First-principles data

ZnEt2 adsorbed on Ge(100)-(2×1), with one SH and one H on each dimer, and every SH on the same side of the row (undissociated, 0.78 molecules/nm²) was studied in r2SCAN+rVV10 (remark: at best metastable, as a reacted form is lower in r2SCAN+rVV10), where its length of the shortest adsorbate-to-surface Zn-H bond equals 2.17 Å and its largest Δd(Zn-C) on adsorption equals 0.015 Å.